Calculated properties

Cs6H2ClF3 in Cm was studied in GGA-PBEsol, where its volume equals 30 Å³ per atom.

InPd₆Mn in #123 was studied in SevenNet-0 (machine-learned potential), where its volume equals 16 Å³ per atom.

Within MACE-MPA-0 (machine-learned potential), CoTi₂N₂ in #139 is found to have a bulk modulus of 241 GPa.

InAg₂Ca₃ in #123 was studied in HSE, where its lowest optical phonon at the zone centre (negative if imaginary) equals 59.38 cm⁻¹.

ZnCd₅S₂Te₄ in #8 was studied in GGA-PBEsol, where its volume equals 30 Å³ per atom.

Within GGA-PBEsol, TiIr in P4/mmm (+0.8% uniaxial strain along [110]) is found to have a calculated band gap of 0.0 eV. As measured, unstrained TiIr (phase not stated) has a band gap of 0 eV (a metal, no gap).

Within LDA, CuNb₂CS₂ in #156 is found to have a density of states within about 0.2 eV of the Fermi level of 0.292 states/eV per atom.

PdRuVSi₃ in #25 (on the lattice of VRuCoSi3) was studied in HSE03, where its calculated band gap equals 0.0 eV.